First-principles data

* AlB2N2P (space group #156), point defect C_P (3-fold site), 12.5% C: r2SCAN+rVV10 (remark: doubtful: the k-mesh, or the interpolation on it, may be too coarse) density of states within about 0.4 eV of the Fermi level 0.081 states/eV per atom
* As5Ga6P (space group #115), neutral point defect V_Ga (site 3 of 3), 24-atom cell, from the pure elements: SCAN (remark: doubtful: it includes the strain energy of another functional's geometry) formation energy 3.98 eV
* BiIrO8Sc2 (space group #65), neutral point defect Ir_Sc, 24-atom cell: optB88-vdW (remark: not the ground state) net spin moment of the cell 0.061 μB, largest spin moment on one atom 0.047 μB
* Ge4PdPt3Y2 (space group #21), point defect Cu_Pt (4-fold site), 1 in 9: r²SCAN substitution energy 1.04 eV
* Cs3PoSe (space group P-6), neutral Se-on-Po antisite (site 2 of 2), 30-atom cell: r²SCAN mean outward shift of the defect site's first shell of neighbours -0.145 Å, largest shift of a host atom 0.200 Å
* Ni2GeO4 (space group Fd-3m), Al substituting for Ni, 1 in 8: r²SCAN (remark: doubtful) substitution energy -2.97 eV
* BiMnP3Ru (space group #6): MACE-MPA-0 (machine-learned potential) bulk modulus 86 GPa
* GeO7Sc2Si (space group #74): HSE onset of strong absorption (10 per μm) 6.380 eV, reflectance at 589 nm 10.72 %, refractive index at 589 nm 1.974, extinction coefficient at 589 nm 0.000, refractive index at 193 nm 2.605, extinction coefficient at 193 nm 0.164
* Ta5CN4 (space group P-6m2), W substituting for Ta (site 3 of 3), 5% W: HSE density of states within about 0.4 eV of the Fermi level 0.170 states/eV per atom
* Al2Au3 (space group #166), neutral point defect Au_i, 35-atom cell, Au-rich: optB88-vdW (remark: doubtful: it includes the strain energy of another functional's geometry) formation energy 2.40 eV
* S5SeZn6 (100) (space group #5), 17.2 Å film: HSE computed smallest direct gap 3.213 eV
* Al4Cu2NiRu (space group #38), point defect Zn_Al (site 1 of 2), 1 in 16: HSE (remark: doubtful: it includes the strain energy of another functional's geometry) substitution energy 0.64 eV